DFT results

* GaF3(01-12) with one added GaF3 unit, reaction Ga(acac)3* → Ga(acac)3(g) at the added Ga atom (originally bonded to 6 F), 2.01 nm² cell: r²SCAN+rVV10 (remark: not checked against measurements; a state may be metastable; crowded by its periodic images) desorption energy of the etch product 2.95 eV
* amorphous HfF4, reaction HfH2* + 2 F* → Hf vacancy + HfH2F2(g) at a top Hf atom (originally bonded to 6 F), 1.39 nm² cell: r²SCAN+rVV10 (remark: not checked against measurements; one site of one small amorphous model) desorption energy of the etch product 3.23 eV